Ir<sub>2</sub>Sn<sub>3</sub> (C2/c, monoclinic) | PET-OMAD-S (machine-learned potential) | bulk modulus 118 GPa
Lu3ScHfN4 (Cm) | PET-OMat-S (machine-learned potential) | bulk modulus 151 GPa
ZrIrGa<sub>2</sub> (Cmcm, orthorhombic) | PET-OMAD-S (machine-learned potential) | bulk modulus 151 GPa
Ga<sub>6</sub>PSb<sub>4</sub>As (C2, monoclinic) | PET-OMat-S (machine-learned potential) | bulk modulus 50 GPa
Co<sub>2</sub>PtPd (P4/nmm, tetragonal) | DFT (PBEsol) | bulk modulus 235 GPa
KTlTe<sub>2</sub> (I4/mcm, tetragonal) | DFT (PBEsol) | bulk modulus 19 GPa
Li<sub>4</sub>CuNCl<sub>2</sub> (Immm, orthorhombic) | PET-MAD-S 1.6+D3(BJ) (machine-learned potential) | bulk modulus 42 GPa
Sr<sub>3</sub>Au<sub>4</sub>Cu<sub>2</sub> (C2/m, monoclinic) | DFT (PBEsol) | bulk modulus 59 GPa
Ag<sub>5</sub>Pd<sub>3</sub>Al (Imm2, orthorhombic) | EAM (force field) | bulk modulus 130 GPa
RuBC (Amm2, orthorhombic) | DFT (r2SCAN) | bulk modulus 300 GPa
W<sub>2</sub>Mo<sub>2</sub>RuRhCo<sub>10</sub> (Imm2, orthorhombic) | PET-OMat-S (machine-learned potential) | bulk modulus 245 GPa
FePt<sub>3</sub>Ni<sub>3</sub> (R3m, rhombohedral) | EAM (force field) | bulk modulus 184 GPa